DFT results

Ca2Pt4Ge3Sb (P-4m2) / r2SCAN / computed band gap: 0.00 eV
Ba2NiC2 (P-3m1) / r2SCAN / avg. Bader vol. (Ba): 30.8 Å³ / avg. Bader vol. (Ni): 22.1 Å³ / avg. Bader vol. (C): 15.2 Å³
Tl2Cu2USe4 (C2/m, #12) / r2SCAN+rVV10 / m*_DOS (electrons): 3.0 m_e / conduction band effective density of states Nc at 300 K: 1.3e+20 per cm³ / CB1–CB2 separation within the CBM spin channel: 0.13 eV / ΔE from CBM to opposite-spin CBM: 0.54 eV / effective mass (holes): 1.2 m_e / mh* (DOS): 1.9 m_e
Ca3Ga3NbSi2O14 (P321, #150) / r2SCAN / ab-plane hole mass: 15 m_e / c-axis hole mass mh,c: 4.4 m_e
C2H12CuN8O8 (C2/c) / r2SCAN+rVV10 / average net Bader charge per Cu atom: 1.11 e / average net Bader charge per C atom: 0.88 e / average net Bader charge per O atom: -0.55 e / average net Bader charge per N atom: -0.46 e / average net Bader charge per H atom: 0.44 e
RbHgSbSe3 (P21/c) / r2SCAN+rVV10 / shear modulus μ: 11.5 GPa / modulus of elasticity in tension: 28.7 GPa / transverse contraction ratio: 0.25 / crystal density: 5.79 g/cm³ / K: 18.8 GPa / universal anisotropy index (5G_V/GR + KV/KR − 6): 1.2
Sr2MgRuO6 (C2/m, #12) / r2SCAN / log-log slope of magnetic moment versus volume: 0.07 / K: 143 GPa
CaY5 (Cm, #8) / r2SCAN / shortest Y–Y distance: 3.57 Å / shortest Ca–Y bond length: 3.60 Å
TiNiRhSn (I-4m2, #119) / r2SCAN / N(EF): 0.19 per eV per atom
Rb2MnH6 (Fm-3m, #225) / r2SCAN / CBM effective mass: 14.00 m_e
MnPuCl6 (C2/m) / r2SCAN+U+rVV10 / Mn spin moment magnitude (with SOC): 4.45 μ_B / Pu spin moment magnitude (with SOC): 3.70 μ_B
ScHfRu2 (P4/mmm, #123) / r2SCAN / mean atomic volume: 16.6 Å³ per atom
CsNa3(NO3)4 (R32, #155) / r2SCAN shifted to the HSE06 gap / absorption threshold for vertical transitions at α = 1 μm⁻¹: 5.59 eV / computed E_onset − Eg: 0.78 eV / absorption threshold for vertical transitions at α = 10 μm⁻¹: 6.42 eV / α_dir(589 nm): 0.00 per μm / theoretical maximum power conversion efficiency of a 0.5 μm thick solar cell from direct absorption: 0.0 %
Au2PdGa (P4/mmm, #123) / r2SCAN / reflectance at a wavelength of 450 nm: 45 % / reflectance at a wavelength of 550 nm: 54 % / reflectance at a wavelength of 633 nm: 58 % / reflectance at a wavelength of 650 nm: 58 %
CaAu3 (P63/mmc) / r2SCAN / reflectance at a wavelength of 450 nm: 50 % / reflectance at a wavelength of 550 nm: 70 % / reflectance at a wavelength of 633 nm: 75 % / reflectance at a wavelength of 650 nm: 75 %
LaAuZn2 (F-43m, #216) / r2SCAN / absorptive part of the interband relative permittivity at 3 eV: 8.6 / absorptive part of the interband relative permittivity at 5 eV: 6.9